First-principles data

PET-OMat-S (machine-learned potential) gives MoCoSi2 [P4/mmm, tetragonal] a bulk modulus of 200 GPa.
PET-OMAD-S (machine-learned potential) gives fluorite-type CuAl2 (-2% biaxial strain parallel to (001)) a lowest optical phonon at the zone centre (negative if imaginary) of 265.6 cm⁻¹.
TPSS gives wurtzite MgO [P63mc, hexagonal] (keeping the ZnO lattice) a hole mass (harmonic mean over directions) of 1.087 m_e.
PBEsol predicts that GeSi2C2Sn [Cm, monoclinic] has a density of states within about 0.2 eV of the Fermi level of 0.119 states/eV per atom.